First-principles data

Calculations on a Br dopant on an O site (BrO) in β-PbO$_{2}$ (site fraction 1/16) with WC yield a substitution energy E$_{sub}$ of 0.8 eV.